B substituted at the Zr position in non-crystalline Cu₅₀Zr₅₀, avg. over sites | DFT (r2SCAN) (remark: a learned potential made the glass) | q_Bader(B): -1.22 e | QTAIM atomic volume of B: 12.9 Å^3 | local moment on the B atom: 0 μB | minimum interatomic distance to B: 2.06 Å
ligand-exchange pathway from HfF₄ + Ga(CH₃)₃ to Hf(CH₃)F₃ + Ga(CH₃)₂F in the gas phase | ωB97X-D3(BJ) | first reactant's reacting Hf–F bond length: 1.90 Å | MBO(Hf–F) for the reacting bond in the first reactant: 0.98 | q_Hirshfeld(Hf) in the first reactant: 1.07 e | reacting Ga-C bond distance in reactant 2: 1.97 Å | MBO of the reacting Ga–C bond in reactant 2: 1.03 | Hirshfeld charge on Ga in the second reactant: 0.52 e
W(110) (clean surface), C atom (bonded to H, 2 C and Ru, and to W of the surface; one of 2 alike) of intact adsorbed RuCp2, surface concentration Γ = 0.88 nm⁻² | RPBE ΔSCF on r2SCAN+rVV10 geometries (remark: not checked against measurements; partly dissociated, with a bond stretched by over 18%) | C 1s core-level shift relative to C bonded to H, 2 C and Ru in gas-phase RuCp2 (adsorbate-free surface's work function added): -1.00 eV
adsorbed COOH on Ru(0001) bearing 2.9 preadsorbed trimethylenemethane (tmm) units per nm², 1.02 nm² cell, tmm: trimethylenemethane | optB88-vdW//rev-vdW-DF2 (remark: the same calculation in rev-vdW-DF2 missed its lab check on clean surfaces) | formation energy w.r.t. H₂O(g) + CH₄(g) + H₂(g): 1.37 eV | ΔΔE_ads vs. clean surface (positive = weaker binding): 0.41 eV
initially bare Al(110), then modified (added O: 8.9 per nm²), recoil ejection of Al from the surface, kick along the outward normal to the Al atom, which has 2 Al-Al and 4 Al-O bonds to the surface and lies 0.49 Å below the highest atom, 0.90 nm² cell at 0 K | r2SCAN+rVV10 on r2SCAN geometries (remark: the same calculation in r2SCAN missed its lab check on differences between elements' cohesive energies) | vertical dissociation energy for removing a neutral aluminum atom at fixed geometry: 13.38 eV
α-Al₂O₃ in R3̄c, C_{Al}-Zn_{Al} pair, charge +2, spin 1, about C1 symmetry, nucleus: Al with 6 O at 1.79 to 2.00 Å, 3.32 Å from the atom with the most spin | PBEsol on HSE06 geometries | aluminum-27 nuclear quadrupole coupling eQV_zz/h: -3.83 MHz | Voronoi spin population of the atom: -0.004 electrons
atomic I on the (111) facet of Ir precovered with 1.9 MeCp ligands per square nanometre, lateral cell area: 1.61 nm² | optB88-vdW//rev-vdW-DF2 (remark: the same calculation in rev-vdW-DF2 missed its lab check on clean surfaces) | adsorption energy E_ads (negative = bound): -2.87 eV
hydroxylated α-cristobalite SiO₂(101) (single silanols, 4.9 OH/nm²), reaction O-GeH3* + H2O → O-GeH2(OH)* + H2 (co-reactant's ligand exchange; following O-H* + Ge2H6 → O-GeH3* + GeH4; the grafted Ge is bonded to one O of the surface; GeH3 = germyl), lateral cell size 1.63 nm² | RPBE//r2SCAN+rVV10 (remark: r2SCAN+rVV10 missed its lab check on barriers) | E(TS) − E(adsorbed reactants): 1.88 eV | energy of the transition state with respect to the infinitely separated reactants: 1.57 eV | reverse barrier from the adsorbed products: 1.88 eV
gaseous PhPO3H2, name: phenylphosphonic acid | binary-encounter-Bethe (BEB) theory on G0W0 levels//ωB97X-D3(BJ) (remark: not checked against measurements) | position of the maximum in the electron ionisation cross-section: 80 eV
initially bare Mo(211), after adsorbing 4.1 Br per nm², removal of one surface atom as Mo(g), 0.97 nm² cell | r2SCAN+rVV10 (remark: not checked against measurements; an upper bound; r2SCAN+rVV10's magnetism here may be an artefact) | lowest removal energy found among the sites, with any ligands supplied by the surface: 7.14 eV
3C-SiC in F-43m, Sc on Si's site, net spin 0 μB at charge +1 and 1 μB at charge 0 | DD-r2SCAN (remark: the spin is unsure; may be a broken-symmetry spin state; such values missed their lab check) | 1D effective phonon energy ħΩ, charge +1, +1/0 CCD: 46 meV | relaxation energy in charge state 0, from the equilibrium geometry of charge state +1: 0.46 eV | Huang–Rhys factor in charge state 0, starting from the geometry of charge state +1: 8.5 | 1D effective phonon energy ħΩ, charge 0, +1/0 CCD: 49 meV | emission FWHM at 0 K for electron capture in charge state +1: 0.35 eV
Al(CH3CH(CH2)CH3)2(acac) adsorbed on Al-terminated NiAl(100), acac: acetylacetonate | r2SCAN+rVV10//rev-vdW-DF2 (remark: the same calculation in rev-vdW-DF2 missed its lab check on binding energies) | ΔG_ads (harmonic approximation, 200 °C, 10 Pa): -2.14 eV | ΔG_ads (harmonic approximation, 300 °C, 10 Pa): -1.79 eV | ΔG_ads (harmonic approximation, 400 °C, 10 Pa): -1.44 eV
bare rutile SnO2(110), etch step CH2F2(g) → CH2F (on 1 O and 1 Sn) + F (on 1 Sn) (CH2F2 breaking its C-F bond), 1.29 nm² cell | r2SCAN+rVV10 (remark: not checked against measurements; sensitive to the slab's thickness) | E(TS) − E(adsorbed reactants): 1.11 eV | E_TS (relative to separated reactants): 0.13 eV | ΔE‡_rev: 2.59 eV
rutile GeO₂ in P4₂/mnm, Cd_{Ge}, charge -1, spin 1/2, about D2h symmetry, nucleus: Ge with 6 O at 1.87 to 1.91 Å, 5.76 Å from the atom with the most spin, mean of 2 alike | hybrid DFT (HSE06) (remark: the isotropic part lacks core polarization) | ⁷³Ge hyperfine principal value A_1 (ordered by increasing magnitude): 1.14 MHz | ⁷³Ge A-tensor principal component (second largest in magnitude): 1.19 MHz | ⁷³Ge principal hyperfine coupling constant (largest in magnitude): 1.21 MHz
gas-phase ion-pair formation e⁻ + GaMe(NEt2) → GaMe⁺ + NEt2⁻ + e⁻ | CCSD(T)//ωB97X-D3(BJ) (remark: not checked against measurements) | thermochemical threshold at 0 K: 8.74 eV
amorphous In-Ga-Zn oxide (In:Ga:Zn = 1:4:1), O atom (bonded to 1 In and 2 Ga at 1.87 to 2.10 Å), defect-free, quenched sample 8 | r2SCAN with semicore states (remark: such values missed their lab check; a learned potential made the glass) | ¹⁷O QCC (C_Q): 3.29 MHz